DFT results

LAK + Landauer transport gives the asymmetric 45.0° tilt grain boundary about [110], (-2 2 7)/(-5 5 3) in fcc Cu (remark: the same calculation in r2SCAN missed its lab check; a lower structure may exist; may depend on the cell's size) a specific resistance of 0.176 fΩ m², a mean electron reflection probability of 16.5 % and a Landauer conductance per area of 0.9410 ×10¹⁵ S/m². rev-vdW-DF2 gives the reaction Ru(Me-amd)2(CO)2* → Ru(CH3NC(CH2)NCH3)(Me-amd)(CO)2* + H* on Ru(10-11) (Me-amd: N,N'-dimethylacetamidinate) a C-H distance in the transition state (breaking bond) of 1.40 Å, a magnitude of the transition state's imaginary frequency (rigid slab) of 710 cm-1, a net Bader charge on the adsorbate in the transition state of -1.15 e and a zero-point correction to the forward barrier of -0.14 eV. r2SCAN+rVV10 predicts that a zero-bias junction of FE Hf$_{0.5}$Zr$_{0.5}$O$_{2}$(001) (Pca2_1) with O-terminated RuO$_{2}$(100) on both sides (8 cation planes thick, ordered alloy, rutile RuO2 strained to fit the film, abrupt single-domain model, polarization counted from cubic fluorite, polarized from bottom to top, with one O vacancy in the outermost layer at the bottom interface, one per 79 Å², neutral cell) (remark: not checked against measurements; the film became distorted at an interface) has a number of electrons that the defect gives the bottom electrode's own atoms (Bader) of 0.65 and a number of electrons that the defect gives the top electrode's own atoms (Bader) of 0.08. transition-state theory on RPBE//r2SCAN+rVV10 gives the reaction Si2H6(g) → SiH3* + SiH3* (dissociative adsorption; SiH3 goes to the P atom and SiH3 to the Si atom) at the two atoms of one dimer (bare Si and bare P) on otherwise hydrogen-covered silicon (001)-(2×1) surface (2.36 nm² surface cell) (remark: r2SCAN+rVV10 missed its lab check on barriers) a log10 of the rate of crossing the barrier in s⁻¹ (from the gas at 1 Torr, per free site, 400 °C) of -3.5, a log10 of the rate of crossing the barrier in s⁻¹ (from the gas at 1 Torr, per free site, 600 °C) of -2.0, a log10 of the rate of crossing the barrier in s⁻¹ (from the gas at 1 Torr, per free site, 800 °C) of -1.1 and a log10 of the rate of crossing the barrier in s⁻¹ (from the gas at 1 Torr, per free site, 1000 °C) of -0.4.